monoclinic (P21/c) Hf0.5Zr0.5O2 with La on 12.5% of the cation sites and compensating vacancies on 3.12% of the O sites, clamped to the polar phase's (111) plane at +2% biaxial strain, in its own lowest orientation, one quasi-random Hf14Zr14La4O62 cell by r²SCAN+rVV10 -> volume per cation site 35.11 Å³, mean in-plane stress (positive if tensile) -1.8 GPa